r²SCAN predicts that SrZnGa$_{2}$Al [I$\bar{4}$m2] has a theoretical band gap of 0.00 eV.
HSE predicts that K$_{3}$LuGe$_{2}$O$_{7}$ [P6$_{3}$/mmc] has a theoretical band gap of 4.83 eV.
HSE predicts that MnGa$_{2}$MoO$_{6}$ [C2/c] has a theoretical band gap of 1.95 eV.
HSE gives Li$_{2}$BiNpTe$_{4}$ [P2/m] a theoretical band gap of 1.58 eV.
HSE gives C$_{18}$H$_{18}$O$_{4}$S$_{2}$ [C2] a theoretical band gap of 3.41 eV.
HSE gives YInTe$_{2}$ [Amm2] a theoretical band gap of 0.31 eV.
r²SCAN predicts that Cr4MnRh15 [P4/mmm] has a theoretical band gap of 0.00 eV.
HSE predicts that Ag$_{2}$Mo$_{3}$O$_{10}$ [C2/m] has a theoretical band gap of 0.86 eV.
HSE predicts that WO$_{3}$ [P$\bar{4}$2$_{1}$m] has a theoretical band gap of 3.35 eV. As measured, WO3 (phase not stated) has a band gap of 2.7 eV (indirect, approximate).
HSE gives AgNiPdO$_{4}$ [Imma] a theoretical band gap of 0.60 eV.
r²SCAN predicts that Sr2Zn3 [Cmce] has a theoretical band gap of 0.00 eV.
HSE gives InGaIrO$_{6}$ [P$\bar{3}$1c] a theoretical band gap of 1.64 eV.
HSE predicts that Ca(BF$_{4}$)$_{2}$ [C2/m] has a theoretical band gap of 10.32 eV.
HSE gives Sr$_{2}$ZnBiAs [Cmc2$_{1}$] a theoretical band gap of 0.58 eV.
HSE predicts that LiCaMnF$_{6}$ [C2/c] has a theoretical band gap of 3.43 eV.
r²SCAN predicts that CrTiS$_{3}$ [R$\bar{3}$] has a theoretical band gap of 0.00 eV.
HSE predicts that K2InAsCl6 [R3] has a theoretical band gap of 1.63 eV.
HSE predicts that BaCu$_{2}$InS$_{4}$ [I$\bar{4}$2m] has a theoretical band gap of 0.00 eV.
HSE gives Ba3Sc2F12 [P4/mbm] a theoretical band gap of 8.61 eV.
HSE predicts that KRhPaS3 [Cmcm] has a theoretical band gap of 0.00 eV.
HSE gives KLiPaTe$_{3}$ [Cmcm] a theoretical band gap of 2.26 eV.
HSE predicts that Cs$_{2}$HgAlBr$_{5}$ [I4mm] has a theoretical band gap of 3.94 eV.
HSE gives CsNaTiSe3 [Cmcm] a theoretical band gap of 1.84 eV.
HSE predicts that YbBeH$_{4}$ [C2/c] has a theoretical band gap of 1.15 eV.
r²SCAN predicts that BaLaPd4Sn2 [P-6m2] has a theoretical band gap of 0.00 eV.
r²SCAN predicts that Ta$_{2}$Rh$_{3}$Pt$_{3}$ [Pmmm] has a theoretical band gap of 0.00 eV.
r²SCAN predicts that Zr$_{5}$Ge$_{3}$Si [P6$_{3}$/mcm] has a theoretical band gap of 0.00 eV.
r²SCAN+rVV10 gives C$_{10}$H$_{9}$ClN$_{4}$OS [P$\bar{1}$] a theoretical band gap of 2.92 eV.
HSE gives Ba$_{3}$LaFe$_{2}$O$_{9}$ [P$\bar{3}$m1] a theoretical band gap of 0.00 eV.
r²SCAN predicts that SrAg$_{2}$Au$_{10}$ [Fmmm] has a theoretical band gap of 0.00 eV.
HSE gives Cs$_{2}$Ag$_{2}$ThS$_{4}$ [C2/m] a theoretical band gap of 2.34 eV.
HSE gives Ni$_{2}$SbTe$_{3}$ [C2/m] a theoretical band gap of 0.00 eV.